crystal, symmetry, case, functional, remark, result, experimental value
CdHgZn3S5, No. 160, -, Stillinger-Weber (force field), -, lowest optical-branch frequency at the BZ center (negative for an imaginary mode) 39.02 cm-1, -
MgGeN2(11-20) surface, No. 156, film thickness 16.0 Å, vdW-DF-C09, doubtful: it includes the strain energy of another functional's geometry, surface energy γ 1.36 J/m², -
Ga3N2P, P3m1, -, DFT (LDA), -, "near-Fermi-level density of states (DOS, window half-width ≈ 0.4 eV) 0.052 states/eV per atom", -
CaHfAs2, R-3m, "neutral O interstitial, under -0.5% of biaxial strain in the (0001) plane ({111} on the underlying cubic axes), 28-atom cell", DFT-PBEsol, -, largest displacement of a host atom 0.340 Å, -
NiAl2, No. 11, -, DFT-PBE, -, "near-Fermi-level density of states (DOS, window half-width ≈ 0.2 eV) 0.462 states/eV per atom", -
Zn2SSe, No. 115, "neutral S-site vacancy, 32-atom simulation cell, -1% equibiaxial strain parallel to (001)", DFT-PBE, -, mean outward relaxation of the nearest neighbours around the defect -0.071 Å; largest displacement of a host atom 0.651 Å, -
Ba3SnS5, I4/mcm, "neutral Ba vacancy (8-fold site), 36-atom cell", PBEsol0, -, calculated widest band gap in the vicinity of the Fermi level 2.117 eV; calculated highest occupied to lowest unoccupied eigenvalue gap 1.103 eV; largest atomic spin magnetic moment 0.252 Bohr magnetons, -
CdSbS2Br, C2/m, -, WC, -, calculated lowest direct bandgap 1.590 eV, -
NiAl7, No. 139, -, DFT-PBEsol, -, elastic tensor component C33 181.0 GPa; elastic tensor component C44 58.58 GPa, -
AuCu3Sn4(10-10) surface, No. 164, film thickness 3.7 Å, DFT-PBE, -, surface energy γ 0.55 J/m², -
A15 Zr3Sn, -, -, r2SCAN+rVV10, -, "near-Fermi-level density of states (DOS, window half-width ≈ 0.4 eV) 1.175 states/eV per atom", -
GaBAsSb(11-20) surface, No. 160, film thickness 7.7 Å, HSE06@PBE, -, ionisation energy 5.12 eV, -
Ga3P2As, No. 156, -, DFT-r2SCAN, -, calculated lowest direct bandgap 1.769 eV, -
TiMo2, Fmmm, "(010) surface, 9.1 Å film", r2SCAN+rVV10, -, "near-Fermi-level density of states (DOS, window half-width ≈ 0.2 eV) 0.992 states/eV per atom", -
Zn2As3I, C2/c, -, PET-MAD-S 1.6 (machine-learned potential), -, V/N 23.7 Å³/atom, -
LaYCl6, No. 174, -, B3LYP, -, calculated E_gap 5.86 eV, -
La2YLuO6, P3m1, "(11-20) surface, 3.8 Å film", DFT-PBE, -, calculated E_gap 2.86 eV, -
K4HgPAs, R3m, "Si substituting for As, 1 in 4", DFT-PBE, -, net spin magnetic moment per cell 1 Bohr magnetons; largest atomic spin magnetic moment 0.171 Bohr magnetons, -
Janus SnSSe, No. 156, "atomically thin sheet, 2 ML", PET-OMat-S+D3(BJ) (machine-learned potential), -, cleavage energy Ecl 0.35 J/m², -
δ-TiN(001) surface, -, film thickness 6.4 Å, DFT-PBE, -, "near-Fermi-level density of states (DOS, window half-width ≈ 0.2 eV) 0.417 states/eV per atom", -
NbSiC2(10-10) surface, No. 186, film thickness 13.7 Å, DFT (LDA), -, work function 4.02 eV, -
PtS, No. 131, "(001) biaxial strain, ε∥ = -1%", HSE06@PBE, -, calculated widest band gap in the vicinity of the Fermi level 1.510 eV; calculated highest occupied to lowest unoccupied eigenvalue gap 1.510 eV, unstrained PtS (P42/mmc): optical gap 0.8 eV (298 K)
In2AsSb(11-20) surface, No. 156, film thickness 6.7 Å, DFT-PBEsol, -, ionisation energy 5.02 eV, -
TaNb3N4, No. 187, "O substituting for N (next to 3 Nb and 3 Ta), substitution level 1/16", DFT-PBEsol, -, "near-Fermi-level density of states (DOS, window half-width ≈ 0.4 eV) 0.175 states/eV per atom", -
WSiC2, P3m1, "neutral Cu interstitial, 36-atom cell, from the pure elements", DFT-PBEsol, -, E_f 3.61 eV, -
InGa2P3(010) surface, No. 44, film thickness 11.8 Å, PET-MAD-S 1.6 (machine-learned potential), -, surface energy γ 0.83 J/m², -
Ag2ClBr(11-20) surface, No. 166, film thickness 8.1 Å, HSE06@PBE, -, calculated lowest direct bandgap 2.484 eV, -
Cd2AsP3, C2, -, DFT-PBEsol, -, electron band mass 0.28 m_e, -
PtNiCuAl3, No. 160, "Ge substituting for Ni, substitution level 1/4", MACE-MPA-0 (machine-learned potential), -, energy of substitution -0.78 eV, -
BiAs3Sb4Se6Te6, No. 6, -, PET-OMat-S (machine-learned potential), doubtful: it includes the strain energy of another functional's geometry, formation energy from the elements -0.12 eV atom⁻¹, -
MgO(110) surface, No. 216, film thickness 8.2 Å, rigid-ion Morse (force field), -, surface energy γ 1.28 J/m², "MgO (Fm-3m): mean surface energy 1 J/m² (298 K, in vacuum or inert gas)"
ZrTiN2, No. 123, "neutral N-site vacancy (next to 4 Ti and 2 Zr), 32-atom simulation cell, +1.5% equibiaxial strain parallel to (001)", DFT-PBEsol, -, mean outward relaxation of the nearest neighbours around the defect 0.131 Å; largest displacement of a host atom 0.177 Å, -